We ran rev-vdW-DF2 on the band of the O-H stretch of OH bonded to B (one mode per cell) at the reacting site before the step B-O-H* + HfCl4 → B-O-HfCl3* + HCl (earlier: BCl3 binds at O-H and loses Cl as HCl, then H2O replaces the grafted group's Cl with OH, releasing HCl (twice)) on α-cristobalite SiO₂(101) with a single-silanol density of 4.9 nm⁻² (cell covering 1.6 square nanometres) and found that its mean length of the stretching bonds is 0.973 Å. When the reaction Zr* + NMe3(g) → Zr(NMe3)* at a top Zr atom (originally bonded to 6 F) on β-ZrF4(100) (1.54 nm² cell) is calculated with RPBE//r2SCAN+rVV10 (remark: not checked against measurements), the reaction energy of the ligand's uptake is -0.48 eV. When a free-standing Hf₀.₅Zr₀.₅O₂ slab (parent phase: non-polar orthorhombic Pbcn, orientation: (111), cation layers: 5) (hkl for a, b, c = 4.9, 5.7, 5.2 Å, Hf and Zr on alternating planes, lateral lattice relaxed, per-area values on the as-cut area, no adsorbates) is calculated with r2SCAN on r2SCAN+rVV10 geometries (remark: not checked against measurements; the film left that phase as it relaxed, and what it became depends on the search), the excess energy per surface area (mean of both faces, relative to the crystal) is 0.851 J/m², the energy relative to the bulk monoclinic (P21/c) phase is 364.2 meV per cation and the magnitude of the difference between its faces' vacuum levels is 0.01 eV. When the gas-phase adduct of MoOCl₄ with CH₃SH preceding protonolysis to MoO(CH₃S)Cl₃ and HCl (multiplicity: singlet) is calculated with ωB97X-D3(BJ), the entropy at 298 K and 1 bar relative to the separated reactants is -153.7 J/(mol K) and the total Hirshfeld charge on the first reactant's atoms is -0.15 e. We ran r2SCAN with a full core hole on an O atom (of a hydroxyl; neighbours In at 2.20 Å (which has 6 O), In at 2.21 Å (5 O); H at 1.002 Å; 1.0 Å from the defect) at interstitial H (charge +1; as a hydroxyl; nearest metals In at 2.4 Å, In at 2.6 Å, Ga at 3.0 Å, In at 3.1 Å and In at 3.3 Å) in amorphous 3:2:1 indium-gallium-zinc oxide (1 eV broadening applied, energy calibrant: measured ZnO peak) (remark: such values missed their lab check; a learned potential made the glass) and found that its onset of the O K-edge absorption (where the cross-section reaches 0.25 Mb) is 532.47 eV, its centroid of the O K-edge absorption (over 528 to 548 eV) is 539.26 eV, its peak energy of the O K-edge absorption (1st of 3 peaks) is 533.8 eV, its peak energy of the O K-edge absorption (2nd of 3 peaks) is 537.3 eV and its peak energy of the O K-edge absorption (3rd of 3 peaks) is 539.5 eV. We ran hybrid DFT (HSE06) on a complex of Zr replacing Hf and an interstitial Cu atom (Zr(Hf)–Cuᵢ) in monoclinic HfO₂ (P2₁/c) (charge 0, spin 1/2, about C1 symmetry, nucleus: O with 3 Hf at 2.10 to 2.29 Å, 1 Cu at 2.19 Å and 1 Zr at 2.24 Å, 2.24 Å from the atom with the most spin) (remark: this charge is never the stable one) and found that its isotropic ¹⁷O hyperfine coupling a is -40.8 MHz, its axial ¹⁷O hyperfine coupling b (A∥ = a + 2b) is -10.0 MHz, its quadrupole coupling eQVzz/h of ¹⁷O is 1.29 MHz, its field-gradient asymmetry η is 0.52, its net spin on the atom (in its Voronoi cell) is 0.071 electrons and its net s spin on the atom (in its PAW sphere) is 0.005 electrons. When tetragonal molybdenum silicide Mo₅Si₃ (I4/mcm) (W₅Si₃ prototype, fully relaxed shear in the (010)[001] slip system) is calculated with DFT (r2SCAN), the distance between the Mo-Si neighbours that the load stretches most (at 0% shear strain) is 2.801 Å, the distance between the Mo-Si neighbours that the load stretches most (at 1.4% shear strain) is 2.820 Å, the distance between the Mo-Si neighbours that the load stretches most (at 3.5% shear strain) is 2.849 Å, the distance between the Mo-Si neighbours that the load stretches most (at 7% shear strain) is 2.903 Å, the distance between the Mo-Si neighbours that the load stretches most (at 10.5% shear strain) is 2.963 Å and the distance between the Mo-Si neighbours that the load stretches most (at 14% shear strain) is 3.035 Å. When a Pca2_1 HfO₂(111) ferroelectric capacitor with Ag(111) electrodes under short-circuit boundary conditions (MFM stack with abrupt interfaces, single-domain FE of 6 cation layers, FCC silver strained to the FE lattice, P counted from nonpolar cubic fluorite) is calculated with RPBE on r2SCAN+rVV10 geometries (remark: the same calculation in r2SCAN+rVV10 missed its lab check; the electrode is strained by up to 7.0%; an electrode reconstructed; includes any change in the interface's bonding), the change in the electron barrier on polarization switching (pointing away from the electrode minus toward it) is 0.57 eV.